Computed values

crystal & symmetry & system & functional & remark & result \\
\hline
body-centered cubic tungsten & - & Sn$_\text{W}$ defect, 1/54 substitution & LDA & doubtful: it includes the strain energy of another functional's geometry & ΔE$_{sub}$ 1.2 eV \\
BaBi$_{2}$O$_{4}$ & R$\bar{3}$m & - & GGA-PBEsol & doubtful: it includes the strain energy of another functional's geometry & formation energy from the elements -1.6 eV per atom \\
CsRb$_{4}$I$_{5}$ & R$\bar{3}$m & Sr$_\text{Rb}$ defect (site 2 of 2), 1/12 substitution & r²SCAN+D3(BJ)-ATM & doubtful & net spin magnetisation per cell 0.206 Bohr magnetons; maximum local spin moment 0.011 Bohr magnetons \\
Sr$_{3}$CaAg$_{4}$ & P4/mmm & - & HSE & - & density of states within about 0.4 eV of the Fermi energy 0.621 states/eV per atom \\